DFT results

| Formula | Case | Theory | Remark | Result |
|---|---|---|---|---|
| Ru(0001), with a full layer of H in fcc hollows | C atom (bonded to 2 F, and to 2 Ru of the surface) of intact adsorbed CF2, coverage 0.99 per nm² | RPBE ΔSCF on r2SCAN+rVV10 geometries | its lab check passed, but had no case like this; at best metastable, as a reacted form is lower; a bond of the surface opens | C 1s core-level binding energy relative to EF (calibrated against one experimental peak) 287.05 eV |
| α-cristobalite SiO2(101) slab with Si-H coverage of 4.9/nm² | C atom (in C2H5O2; bonded to H, 2 O and C) of reacted acetic acid (turned into C2H5O2 (with H from the slab, on Si)), adsorption density 0.61 nm⁻² | HSE06 ΔSCF on r2SCAN+rVV10 geometries | its lab check passed, but had no case like this; other products may be lower | C 1s binding energy (referenced to the vacuum level of the adsorbate-free surface, calibrated to one measured line) 293.63 eV |
| wurtzite ZnO(10-10) fluorinated to 11.9 F/nm² | C atom (bonded to 2 O and C) of intact adsorbed acetic acid, adsorption density 0.75 nm⁻² | r2SCAN ΔSCF on r2SCAN+rVV10 geometries | its lab check passed, but had no case like this; the surface is metastable, as it has a lower form; less sure, as electrons probably drifted into a level that the hole pulls down | C 1s binding energy (referenced to the vacuum level of the adsorbate-free surface, calibrated to one measured line) 295.50 eV |
| AlN(10-10) with one OH adsorbed at each top-layer Al site and one H at each top-layer N site | C atom (bonded to 3 H and N; one of 8 alike) of intact adsorbed Hf(NMe2)4, adsorption density 1.08 nm⁻² | r2SCAN ΔSCF on r2SCAN+rVV10 geometries | its lab check passed, but had no case like this; the surface is metastable, as it has a lower form; at best metastable, as a reacted form is lower | C 1s binding energy (referenced to the vacuum level of the adsorbate-free surface, calibrated to one measured line) 289.96 eV |
| bare Ge(100) slab with p(2×2) dimer buckling | C atom (in C2H5; bonded to 2 H and C, and to Ge of the surface; one of 2 alike) of the adsorbed product of the step ZnEt* → Zn* + Et* (earlier: ZnEt2 dissociates at its bond to Et), adsorption density 0.78 nm⁻² | HSE06 ΔSCF on r2SCAN+rVV10 geometries | its lab check passed, but had no case like this; the product may have lower forms | C 1s binding energy (referenced to the vacuum level of the adsorbate-free surface, calibrated to one measured line) 288.72 eV |
| bare Ta(110) | C atom (in C3H9Si; bonded to 3 H and Si) of reacted SiHMe3 (split into C3H9Si (on Ta) and H (on Ta)), coverage 0.81 per nm² | r2SCAN ΔSCF on r2SCAN+rVV10 geometries | its lab check passed, but had no case like this; other products may be lower | C 1s core-level binding energy relative to EF (calibrated against one experimental peak) 283.83 eV |
| bare monoclinic-phase ZrO2 (-111) substrate | C atom (in C3H7O; bonded to H, O and 2 C) of reacted Ti(OiPr)4 (split into C9H21O3Ti (on O and Zr) and C3H7O (on Zr)), adsorption density 0.56 nm⁻² | HSE06 ΔSCF on r2SCAN+rVV10 geometries | its lab check passed, but had no case like this; other products may be lower | C 1s binding energy (referenced to the vacuum level of the adsorbate-free surface, calibrated to one measured line) 291.10 eV |
| (0001)-oriented α-Al2O3 with its surface hydroxylated to 15.3 bridging OH per nm² | C atom (in C8H17Cu2N2; bonded to 3 H and C; C-C 1.51 Å) of the adsorbed product of the step O-H* + [Cu(iPr-amd)]2 → O-Cu2(iPr-amd)* + HiPr-amd (iPr-amd = N,N'-diisopropylacetamidinato), adsorption density 0.73 nm⁻² | r2SCAN ΔSCF on r2SCAN+rVV10 geometries | its lab check passed, but had no case like this; the product may have lower forms | C 1s binding energy (referenced to the vacuum level of the adsorbate-free surface, calibrated to one measured line) 289.83 eV |
| bare anatase TiO2(101) | C atom (bonded to 2 O and C) of intact adsorbed acetic acid, coverage 0.86 per nm² | HSE06 ΔSCF on r2SCAN+rVV10 geometries | less sure, as electrons probably drifted into a level that the hole pulls down | C 1s binding energy (referenced to the vacuum level of the adsorbate-free surface, calibrated to one measured line) 295.26 eV |
| β-Si3N4(0001) with 6.0 NH2 and 6.0 NH per nm² | C atom (in a molecule with no bond to the surface; bonded to 3 H and C; one of 4 alike) of intact adsorbed Hf(NEtMe)4, coverage 0.67 per nm² | PBEsol ΔSCF on r2SCAN+rVV10 geometries | its lab check passed, but had no case like this | C 1s binding energy (referenced to the vacuum level of the adsorbate-free surface, calibrated to one measured line) 289.61 eV |
| distorted cubic TaN(100) without adsorbates | C atom (bonded to 3 H and C; one of 3 alike) of intact adsorbed GaEt3, adsorption density 0.65 nm⁻² | RPBE ΔSCF on r2SCAN+rVV10 geometries | its lab check passed, but had no case like this; the thin slab distorts; the surface is metastable, as it has a lower form; the slab is probably too thin, so it may be 0.4 eV off | C 1s core-level binding energy relative to EF (calibrated against one experimental peak) 285.44 eV |
| bare bixbyite In2O3(111) | C atom (bonded to H, O and 2 C) of intact adsorbed iPrOH, coverage 0.56 per nm² | HSE06 ΔSCF on r2SCAN+rVV10 geometries | - | C 1s binding energy (referenced to the vacuum level of the adsorbate-free surface, calibrated to one measured line) 292.14 eV |
| adsorbate-free Cu (111) facet | C atom (in C8H13Pt; bonded to H, 2 C and Pt; one of 4 alike) of the adsorbed product of the step Pt(MeCp)Me3 → Pt(MeCp)Me2* + Me*, adsorption density 1.14 nm⁻² | PBEsol ΔSCF on r2SCAN+rVV10 geometries | its lab check passed, but had no case like this; the product may have lower forms; the hole is probably overscreened in this small cell; a charge-transfer final state, so the main line may lie higher | C 1s core-level binding energy relative to EF (calibrated against one experimental peak) 284.57 eV |